* rutile TiO2 (P42/mnm), Pt on Ti's site, charge -1, spin 1/2, about D2h symmetry, nucleus: Ti with 6 O at 1.91 to 2.01 Å, 2.95 Å from the atom with the most spin, mean of 2 alike: r2SCAN on HSE06 geometries local spin population from Voronoi analysis 0.027 electrons
* a-InGaO (In:Ga = 1:5), O atom (bonded to 3 Ga; 2.70 Å from the defect) at an O vacancy holding one H (charge +1; as H on metal; the missing O was bonded to 3 Ga; nearest metals Ga at 1.9 Å, Ga at 2.2 Å, Ga at 2.5 Å, Ga at 3.4 Å and Ga at 3.4 Å): LAK on r2SCAN geometries (remark: such values missed their lab check; a learned potential made the glass; includes a lasting rearrangement of the glass) ¹⁷O NMR quadrupolar coupling parameter C_Q 5.19 MHz
* F-exchanged β-Si₃N₄(0001) (6.0 NH₂ and 6.0 NH per nm², 4.0 NH₂→F exchanges per nm²), one impact of a neutral 50 eV Ar atom, incident along the normal, aimed at a point 0.1 Å from the highest Si atom, on a line that passes 0.54 Å from H 0.8 Å above the top and 0.95 Å from N at the top, slab at 0 K: r2SCAN molecular dynamics (remark: one trajectory, not a mean) maximum N recoil energy in the slab 11.25 eV, maximum H recoil energy in the slab 5.88 eV, maximum F recoil energy in the slab 1.96 eV
* an As vacancy near the interface of pseudomorphic Al0.25Ga0.75As on GaAs(001), 6.4 Å into the GaAs from interface 1, at a site bonded to 4 Ga: r2SCAN (remark: one site in one model; the same calculation in HSE06 missed its lab check) effective correlation energy U (negative for negative-U behavior), charge state +2 -0.24 eV, effective correlation energy U (negative for negative-U behavior), charge state +1 0.88 eV, effective correlation energy U (negative for negative-U behavior), charge state 0 -0.07 eV
* α-cristobalite SiO₂(101) with single silanols (one OH per surface Si) at 4.9 per nm², reaction O-WF5* + N2H4 → O-WF4(NHNH2)* + HF (co-reactant's ligand exchange; following O-H* + WF6 → O-WF5* + HF; the grafted W is bonded to one O of the surface), 1.63 nm² cell: r2SCAN+rVV10 minimum possible magnitude of the imaginary frequency at the saddle point 566 cm^-1
* Si dangling bond (backed by three Si) with B in place of the Si near the interface of SiO2 on Si0.75Ge0.25(001) strained to Si, 0.8 Å into the Si0.75Ge0.25 from interface 2: HSE06 (remark: one site in one model) total spin moment in charge state 0 0.00 Bohr magnetons, nearest-neighbor distance of the B atom, to Si, charge state 0 2.049 angstrom, intrinsic atomic orbital charge, B atom, q = 0 -0.40 e
* HZO (Pc), hydrogen interstitial neighboring strontium at the hafnium position, polar orthorhombic phase, Hf and Zr in alternate (001) planes, charge 0, spin 1/2, about C1 symmetry, nucleus: Hf with 7 O at 2.03 to 2.25 Å, 2.09 Å from the atom with the most spin: HSE06 (remark: this charge is never the stable one; the isotropic part lacks core polarization) ¹⁷⁷Hf HFC principal value Aii (lowest in magnitude) -24.1 MHz, principal component of A(¹⁷⁷Hf) with the second-largest magnitude -25.6 MHz, largest-magnitude principal value of the ¹⁷⁷Hf hyperfine tensor -27.4 MHz
* the reaction HfCpCl2* → HfCpCl* + Cl* on Si-terminated HfSi(210) (axes b < c < a): harmonic transition-state theory on r2SCAN+rVV10//rev-vdW-DF2 (remark: the same calculation in rev-vdW-DF2 missed its lab check on barriers; a lower minimum than the products' lies just after the saddle) base-10 logarithm of the per-site reverse rate constant in s⁻¹ at 300 °C and unit coverages 10.3
* antiferrodistortive STO, iridium at the titanium position, net spin 3 μB at charge +2 and 2 μB at charge +1: r2SCAN + one-dimensional multiphonon theory with HSE06 coupling (remark: the carrier changes its orbital on the way; depends on the cell's size; may include a distortion of the host itself; from an extrapolated curve; other routes probably dominate; such values missed their lab check badly, and real capture can be far faster) direct multiphonon electron capture cross-section at 300 K, charge state +2 9e-17 cm²
* one N2 molecule on free-standing graphene with a divacancy whose 4 rim atoms are replaced by N, at the transition state for passing through: r2SCAN+rVV10 (remark: the gas bonds to the opening on its way, and may stay there; the molecule splits and forms again on the way) guest-induced pore widening (mean lateral shift of the nearest atoms away from the guest) -0.07 angstrom, max. atomic displacement (sheet) 0.33 angstrom, E_def(sheet) 1.32 eV, net magnetic moment 0.00 Bohr magnetons
* iridium (Fm3̄m), Ru on one Ir site paired with O displaced from the center of a second, vacant Ir site, 108-site supercell, 4.30 Å apart, on lattice sites 4.72 Å apart, sharing 1 host neighbour, O beside 3 Ir: r2SCAN (remark: this method missed its lab check on indium's pairs in Cu and Ag; may include binding to the vacancy beside O) binding energy Eb (positive values indicate an attractive interaction) 0.023 eV
* tantalum nitride (P6̄2m), interstitial germanium (Geᵢ) diffusion: r2SCAN (remark: not checked against measurements) migration energy along [001] 4.07 eV, upper bound on the barrier to 3D long-range migration, Em 4.24 eV, relative energy of the true interstitial configuration, referenced to the most stable configuration with the atom on a host site 2.54 eV, activation energy for migration as a true interstitial, with no stop on a host atom's site 1.70 eV
* the reaction PtCl2(CO)2* → PtCl2(CO)* + CO* on Si-terminated PtSi(011) (axes b < a < c) precovered with 15.8 Si per nm², 1.58 nm² cell: rev-vdW-DF2 (remark: this method missed its lab check on clean surfaces' barriers; the search may have missed a lower arrangement of the layer; only an estimate, as no saddle converged; the clean surface's value is doubtful) change in transition-state energy from the clean surface, with both energies relative to the gas 0.61 eV
* gas-phase protolysis MoHCp(CO)3 + HI → MoHI(CO)3 + CpH: ωB97X-D3(BJ) length of the first reactant's molybdenum–carbon bond undergoing reaction 2.31 angstrom, Mayer bond index for the Mo-C bond that reacts in the first reactant 1.96, q_Hirshfeld(Mo) in the first reactant 0.30 e, d(H–I) of the reacting bond in the second reactant 1.61 angstrom, second-reactant Mayer bond order for the H–I bond that undergoes reaction 0.99
* bilayer of α-In2Se3-type In2Te3 (fourfold side down) on α-In2Se3-type In2Te3 (fourfold side up) sliding from AcBbA BaAcB to AcBbA CbBaC stacking, sites lettered from the bottom, anions in capitals: LDA (remark: not checked against measurements; the LDA lacks long-range dispersion) interlayer binding energy (in AcBbA CbBaC stacking) 11.80 meV/Å²
* SiH₄(ads) → SiH₃(ads) + H(ads) on WSi₂(112) (tetragonal, Si termination, W precoverage 18.5 nm⁻²), 1.24 nm² cell: r2SCAN+rVV10//rev-vdW-DF2 (remark: the same calculation in rev-vdW-DF2 missed its lab check on clean surfaces' barriers; the surface itself rearranges; the layer rearranges into a higher form than its reference, and a lower one may exist; the layer is metastable; only an estimate, as no saddle converged) TS energy vs. gas-phase reactant -2.70 eV
* gaseous Ti(NEt2), name: (diethylamido)titanium: G0W0@ωB97X-D3(BJ)//ωB97X-D3(BJ) (remark: not checked against measurements; a ground state's spin is unsure) binding energy of occupied level 7 counted down from the HOMO, degenerate levels counted once 12.2 eV, binding energy of occupied level 8 counted down from the HOMO, degenerate levels counted once 13.0 eV, binding energy of occupied level 9 counted down from the HOMO, degenerate levels counted once 13.9 eV, binding energy of occupied level 10 counted down from the HOMO, degenerate levels counted once 14.3 eV, binding energy of occupied level 11 counted down from the HOMO, degenerate levels counted once 15.1 eV, binding energy of occupied level 12 counted down from the HOMO, degenerate levels counted once 15.7 eV
* amorphous In-Ga-Zn oxide (In:Ga:Zn = 1:4:1), O atom (bonded to 1 In, 1 Ga and 1 Zn at 1.80 to 2.20 Å), defect-free, quenched sample 6: LAK on r2SCAN geometries (remark: such values missed their lab check; a learned potential made the glass) ¹⁷O NMR quadrupolar coupling parameter C_Q -3.71 MHz
* 6-atom Ni nanocluster on bare Si-Co-Si-terminated CoSi₂(111), lowest form found, unreacted with the surface: RPBE (remark: the same calculation in r2SCAN+rVV10 missed its lab check; a larger cell may hold a lower, longer shape; rests on an intact structure that is metastable against reacting with the surface; the flat form isn't level) energy gain per atom on clustering of isolated adatoms (positive if clustering is favourable) -0.67 eV, energy per metal atom referenced to the bulk phase of the metal -0.22 eV, Eb = (E_slab + n E_atom − E_cluster/slab)/n 4.35 eV, ΔE of fission into supported clusters of size 4 and 2 -0.75 eV, ΔE of fission into supported clusters of size 3 and 3 -0.87 eV
* amorphous indium gallium zinc oxide with an atomic ratio of In:Ga:Zn = 1:3:2, O atom (bonded to 1 Ga and 2 Zn; 3.27 Å from the defect) at an O vacancy with one H 2.1 Å away (charge -1; as H on metal; the missing O was bonded to 1 In, 1 Ga and 1 Zn; the metals nearest to the vacant site are Zn at 1.5 Å, Ga at 1.6 Å, In at 2.4 Å, Ga at 3.1 Å and Zn at 3.3 Å): r2SCAN (remark: not checked against measurements; a learned potential made the glass; the structure isn't a minimum in HSE06; metals trap two of the electrons, and in HSE06 such forms are almost never as stable as charge +1; without the cell's charged background, about 0.2 eV higher per unit of positive charge; with the core hole its sign may differ) initial-state O 1s core-level binding energy shift relative to the O average in the defect-free film -0.21 eV, change in the atom's initial-state O 1s binding energy on introducing the defect -0.02 eV
* free-standing SnO₂ in the rutile structure (P42/mnm, (101) slab, thickness = 3 cation layers), bare: PBEsol in Quantum ESPRESSO on r2SCAN+rVV10 geometries (remark: not checked against measurements) γ_surf (mean of both faces) 1.57 J/m²
* iridium oxide (P4₂/mnm), vacancy-mediated migration of palladium, on Ir's site, paired with a vacancy of Ir: r2SCAN (remark: not checked against measurements; a structure wasn't relaxed in its final electronic state) vacancy–solute binding energy, positive for attraction 0.06 eV
* clean monoclinic HfO₂(1̄11) surface, I atom (in I3Ti; bonded to Ti) of reacted TiI4 (split into I3Ti (on Hf and O) and I (on Hf)), coverage 0.76 per nm²: HSE06 ΔSCF on r2SCAN+rVV10 geometries (remark: not checked against measurements; other products may be lower) core-level I 3d5/2 binding-energy shift (relative to I bonded to Ti in gaseous titanium tetraiodide) -2.00 eV
* pristine (100) facet of MgO, one impact of a neutral 15 eV Ar atom, incident along the normal, on a line that passes 1.09 Å from O at the top and 1.11 Å from Mg at the top, slab at 0 K, depths below the host's highest atom, negative above it: r2SCAN molecular dynamics (remark: one trajectory, not a mean) r(projectile–nearest atom) at t = 1.3 fs 4.04 angstrom, r(projectile–nearest atom) at t = 8.9 fs 3.42 angstrom, r(projectile–nearest atom) at t = 16.6 fs 2.81 angstrom, r(projectile–nearest atom) at t = 24.3 fs 2.26 angstrom, r(projectile–nearest atom) at t = 33.2 fs 1.81 angstrom, r(projectile–nearest atom) at t = 35.5 fs 1.78 angstrom
* amorphous HfO₂ film on amorphous InGaZn₄O₇, Zn atom (bonded to 4 O at 1.86 to 2.18 Å; 2.7 Å from the defect's centre; 2.6 Å into the amorphous InGaZn4O7 from the interface) at an O vacancy (charge +2; 2.7 Å into the amorphous InGaZn4O7 from the interface) in a stack: r2SCAN ΔSCF on HSE06 geometries (remark: atoms' shifts narrowly missed their lab check; one small model of the interface; includes a wider rearrangement of the stack) Zn 2p CLS vs. the same atom with the defect absent 0.59 eV
* 3/4-ML F-covered GaN(0001) (ML = one F per top Ga) after uptake of 7.6 HF per nm², removal of one surface atom as GaF3(g), 1.05 nm² cell: r2SCAN+rVV10 (remark: not checked against measurements; a rebuilt layer, which a real surface needn't reach; an upper bound; the polar slab has an unscreened field) removal energy of the most easily removed site found, with surface species providing any ligands 2.75 eV
* the gas-phase abstraction ScCl3 + GeH3 → ScCl2 + GeH3Cl: PW6B95-D3(BJ)//ωB97X-D3(BJ) (remark: the same calculation in ωB97M-V missed its lab check on activation energies; the saddle lies below the separated products) activation enthalpy at 298 K relative to the separated reactants on the doublet surface 1.4 kJ/mol
* cerium-doped Ga₂O₃ in the α (R-3c) phase (Ce on 3.12% of Ga sites, 1.3×10²¹ Ce atoms per cm³), periodic array of neutral dopants, at the undoped r2SCAN lattice: r2SCAN (remark: the same calculation in HSE06 missed its lab check; dopant states pin the Fermi level, so the carrier count is an estimate) optical effective mass change with SOC relative to the value without SOC (undoped host, rigid bands, equal electron count) 0.0 %
* a-GaZnO (Ga:Zn = 2:1), Ga atom (bonded to 5 O; to 4 O without the defect; 3.68 Å from the defect) at an O vacancy (charge +2; the missing O was bonded to 2 Ga and 1 Zn; nearest metals Ga at 1.9 Å, Ga at 2.1 Å, Zn at 2.5 Å, Ga at 3.4 Å and Ga at 3.5 Å): r2SCAN (remark: not checked against measurements; a learned potential made the glass; without the cell's charged background, about 0.2 eV higher per unit of positive charge; with the core hole its sign may differ) initial-state Ga 1s core-level binding energy shift relative to the Ga average in the defect-free film 0.23 eV, change in the atom's initial-state Ga 1s binding energy on introducing the defect -0.10 eV
* polar orthorhombic (Pca21) ZrO₂ with La on 6.25% of the cation sites and compensating vacancies on 1.56% of the O sites, (001) film at -1% biaxial strain, one quasi-random Zr30La2O63 cell, uniform polarization reversal with oxygen crossing the cation planes, through Pbcm: LDA (remark: not checked against measurements) energy barrier to polarisation reversal, ΔEb 125.9 meV per formula unit, energy of the switched state referenced to the as-built state, dopants staying on the same sites 4.0 meV per formula unit, spontaneous polarization Ps (half the switched charge along c) 65.9 μC/cm2
* the reaction Mo(C6H6)2(g) + 6 CH3CH2OH(g) → Mo(s) + 6 CH3CHO(g) + 6 C2H4(g): rev-vdW-DF2 (remark: this method missed its lab check, putting depositions too far uphill) reaction free energy at 200 °C with each gas at 1 bar 0.04 eV
* a-GaZnO (Ga:Zn = 1:5), Zn atom (bonded to 4 O at 1.93 to 2.14 Å), defect-free, quenched sample 5: LAK on r2SCAN geometries (remark: such values missed their lab check; a learned potential made the glass) C_Q (e²qQ/h) of ⁶⁷Zn 22.2 MHz